DFT results

(101)-oriented alpha-cristobalite SiO2 with 4.9 Q3 Si-OH surface sites per nm², loss peak (mostly the antisymmetric C-H stretch of CH3 bonded to N; the higher in wavenumber of 2 such) in the infrared difference spectrum (after less before, reacting groups only, field normal to the surface, 20 cm-1 line width) of the step O-Hf(NEtMe)(OH)2* + H2O → O-Hf(OH)3* + HNEtMe (earlier: Hf(NEtMe)4 binds at O-H and loses NEtMe as HNEtMe, then H2O replaces the grafted group's NEtMe with OH, releasing HNEtMe (twice)), 1.6 nm² cell; r²SCAN+rVV10 (remark: such values missed their lab check in r2SCAN+rVV10; the product may have lower forms); vibrational frequency in the harmonic approximation: 3035 1/cm